[PET-MAD-S 1.6 (machine-learned potential)] CGe13Si2 (space group P3m1, trigonal): volume = 21 Å³ per atom
[DFT (r2SCAN)] Ir4Zn3In3 (space group P2/m, monoclinic): volume = 18 Å³ per atom
[r2SCAN+rVV10] Cu3CaTe4 (space group P-43m, cubic): volume = 25 Å³ per atom
[r2SCAN+D3(BJ)] CS2 (carbon disulphide) (space group P4_2/mnm, tetragonal): volume = 27 Å³ per atom